Calculated properties

crystal  symmetry  case  theory  remark  result
Au adatom on freestanding monolayer 2H-WSe2 under 4% biaxial tensile strain  -  -  dielectric-dependent range-separated hybrid r2SCAN  a charge is only barely stable; such values missed their lab check  transition level above valence band (0/-1) 1.89 eV; transition level below conduction band (0/-1) 0.07 eV; transition level relative to the vacuum level (0/-1) -3.96 eV
hexagonal La2O3  -  Au-on-La substitution (Au(La))  DD-RSH-CAM  spin-orbit coupling matters here, and is left out; less sure for a partly filled d or f shell; r2SCAN misplaces the host's 4f levels; the carriers may be the host's own; a charge may not be stable; the host's gap may be too wide  transition level above valence band (+4/+3) 0.36 eV; transition level below conduction band (+4/+3) 5.87 eV; transition level above valence band (+3/+2) 1.64 eV; transition level below conduction band (+3/+2) 4.59 eV; transition level above valence band (+2/0) 2.03 eV; transition level below conduction band (+2/0) 4.20 eV
alpha-Al2O3  -  Si-on-Al substitution adjacent to H at an interstitial site (Si(Al)–H(i)), net spin 0 μB at charge +2 and 1 μB at charge +1  DD-r2SCAN  it has rearranged away from the named sites; one charge is never the lowest (negative U); the pair isn't bound at some charges  transition level above valence band (+2/+1) 6.85 eV; transition level below conduction band (+2/+1) 3.30 eV
4H-SiC  -  Sc-on-Si substitution adjacent to a vanadium-on-Si substitution, on the quasi-cubic site of Si and the quasi-cubic site of Si, net spin 0 μB at charge 0 and 1 μB at charge -1, in a metastable form at charge 0  DFT-HSE06  -  transition level above valence band (0/-1) 1.58 eV; transition level below conduction band (0/-1) 1.56 eV
tetragonal BaTiO3  P4mm  Pt at an interstitial site (Pt(i))  r2SCAN with HSE06 band edges + a hydrogenic model with r2SCAN's band mass  the perfect host is probably unstable at 0 K; a lower state may be missing; spin-orbit coupling matters here, and is left out; less sure for a partly filled d or f shell; the host's gap is unsure  transition level above valence band (+2/+1) 3.30 eV; transition level below conduction band (+2/+1) 0.00 eV; transition level above valence band (+1/0) 3.31 eV; transition level below conduction band (+1/0) 0.00 eV
Aurivillius-phase SrBi2Ta2O9  Cmc21  Er on Bi's site  r2SCAN with HSE06 band edges  the carriers may be the host's own; a charge may not be stable; the host's gap is unsure; the carriers probably lie mostly on the host's atoms; 4f levels left out  transition level above valence band (+4/0) 0.83 eV; transition level below conduction band (+4/0) 2.94 eV
Al2SbAs  P-4m2  O at an interstitial site (O(i)), an ordered alloy  DFT-HSE06  a lower state may be missing; spin-orbit coupling matters here, and is left out; this method missed its lab check  transition level above valence band (-1/-2) 0.80 eV; transition level below conduction band (-1/-2) 0.55 eV
wurtzite GaN  P63mc  Cd-on-Ga substitution adjacent to a Mg-on-Ga substitution (Cd(Ga)–Mg(Ga)), in its lowest form at each charge  DFT-HSE06  the pair may not be bound; not checked against measurements  transition level above valence band (-1/-2) 1.16 eV; pressure coefficient of the transition level's height above the valence band (-1/-2) 2 meV/GPa; pressure coefficient of the transition level's depth below the conduction band (-1/-2) 36 meV/GPa